First-principles data

Task: estimate the r2SCAN molecular dynamics result for the recoil ejection of AlCl2 from the surface of initially bare Al(110), then modified (added Cl: 8.9 per nm²) (kick along the outward normal to the group AlCl2 as a whole, which has 2 Al-Cl bonds to the surface and whose Al lies 1.66 Å below the highest atom, 0.90 nm² cell at 0 K, one trajectory after a recoil of 3.123 eV) (remark: may be off, as the trajectory didn't conserve energy well).
Answer: potential energy gain after 251.86 fs 1.46 eV, potential energy gain after 318.06 fs 1.74 eV and potential energy gain after 582.97 fs 1.89 eV